Computed values

Al on Si's site next to Hf on Si's site in α-quartz SiO2 (P3221) (charge 0, spin 1/2, about C1 symmetry, nucleus: Si with 4 O at 1.60 to 1.62 Å, 3.48 Å from the atom with the most spin) was studied in HSE06 (remark: HSE06, which gave the structure, may spread the hole too far; the isotropic part lacks core polarization), where its A_iso(²⁹Si) equals 13.4 MHz and its anisotropic ²⁹Si hyperfine constant b (A∥ = a + 2b) equals -0.84 MHz.

A Sb substitutional on Ir in IrO2 (P42/mnm, No. 136) was studied in PBEsol on r²SCAN geometries (remark: not checked against measurements), where its dissolution energy of Sb with elemental bulk Sb and Ir as reference states equals -1.04 eV.

Within r²SCAN on HSE06 geometries, Cl on O's site next to Nb on Zr's site in monoclinic ZrO2 (P21/c) (charge +1, spin 1/2, on the O site with 3 Zr at a mean 2.09 Å, about C1 symmetry, nucleus: O with 1 Nb at 2.10 Å and 3 Zr at 2.17 to 2.27 Å, 2.1 Å from the atom with the most spin) is found to have an eQV_zz/h at the ¹⁷O nucleus of 1.14 MHz and a net unpaired spin inside the atomic Voronoi polyhedron of 0.025 electrons.

the reaction 13/4 W(s) + Al(CH3)3(g) → 1/4 WAl4(s) + 3 WC(s) + 9/2 H2(g) was studied in RPBE//rev-vdW-DF2 (remark: this method missed its lab check, putting depositions too far uphill), where its ΔE_rxn (electronic) equals 0.83 eV, its reaction free energy ΔG(T = 200 °C, pi = 1 bar for each gas) equals -1.34 eV, its reaction free energy ΔG(T = 300 °C, pi = 1 bar for each gas) equals -1.63 eV and its reaction free energy ΔG(T = 400 °C, pi = 1 bar for each gas) equals -1.92 eV.

A Pb substitutional on Al in rhombohedral AlF3 was studied in r²SCAN, where its Bader charge of the Pb atom in charge state +1 equals 2.63 e, its Bader charge of the Pb atom in charge state 0 equals 2.11 e and its Bader charge of the Pb atom in charge state -1 equals 1.65 e.

An Au substitutional on Al in alpha-Al2O3 (R-3c, No. 167) (overall spin moment 1 μB when the defect charge is -1, 0 μB when it is -2) was studied in r²SCAN + one-dimensional multiphonon theory with HSE06 coupling (remark: the carrier changes its orbital on the way; from an extrapolated curve; other routes probably dominate; such values missed their lab check badly, and real capture can be far faster), where its direct multiphonon hole capture cross-section at room temperature, charge state -2 equals 4.9e-22 cm².

The etch step (*Si)SiF3 + Cl(g) → *Si• + SiClF3(g) (Cl• breaking the last Si-Si back bond; once the site has reacted with 2 F2) on Si(111), with one F on each top Si atom (1.15 nm² cell) was studied in HSE06-D3(BJ)//r²SCAN+rVV10 with a CCSD(T) cluster correction (remark: this method missed its lab check on barriers; an adsorbed atom starts beneath the surface; its electronic state is in doubt; semilocal DFT tends to lower or remove radicals' barriers; without the halogen atom's spin-orbit coupling), where its transition-state energy relative to the separated reactants equals 0.37 eV.

A C substitutional on O complexed with an O vacancy in monoclinic HfO2 (on O bonded to 4 Hf at 2.20 Å on average and O bonded to 3 Hf at 2.08 Å on average, magnetization 1 μB per cell at charge +3 and 0 μB per cell at charge +2, not the lowest-energy form at charge +3) was studied in r²SCAN (remark: it has rearranged away from the named sites; one charge is never the lowest (negative U); such values missed their lab check), where its emission FWHM at 0 K for electron capture in charge state +3 equals 0.47 eV.

Within rev-vdW-DF2, the reaction Cu(P(CH3)3)(Cp)* → Cu(cyclo[CCHCHCHCH])(P(CH3)3)* + H* on Al-terminated θ-CuAl2(001) precovered with 3.3 (Cp) per nm² (1.83 nm² of surface per periodic cell) (remark: this method missed its lab check on clean surfaces' barriers; the surface itself rearranges; the layer rearranges into a higher form than its reference, and a lower one may exist; the search may have missed a lower arrangement of the layer) is found to have a forward activation barrier from the adsorbed reactant of 0.99 eV.

Within HSE06 on r²SCAN+rVV10 geometries, polar Pca2₁ HfO2 containing Gd on 12.5% of cation sites together with compensating O-site vacancies on 3.12% of O sites ((001) film, -2% biaxial strain, one Hf28Gd4O62 SQS, lowest-barrier unconstrained switching path found, 32 f.u.) (remark: the saddle is unconfirmed; 4f levels left out) is found to have a theoretical energy band gap (at the transition state) of 5.59 eV.

Within r²SCAN+rVV10, the reaction La-O + H2 → La-H + H-O of one molecule with one La-O bond in amorphous LaAlO3 (at one 2.22 Å bond picked for a low product, with the attacked La bonded to 6 O, and the leaving O to 3 La at angles of 118° and 127° to the bond) (remark: this method missed its lab check on reaction energies; a learned potential made the glass; the search is unsure in glasses with a metal; the attacked bond doesn't fully break) is found to have a reaction energy relative to the gas-phase molecule and the pristine glass (negative = exothermic) of -0.21 eV.

Within r²SCAN+rVV10, Re_5 cluster adsorbed on a freestanding MoS2 monolayer with a top-side S vacancy concentration of 1/16 (remark: this method missed its lab check; reactions weren't searched for, so a lower one may exist) is found to have an energy difference E(surface bonds broken) − E(lowest intact form) of -1.56 eV.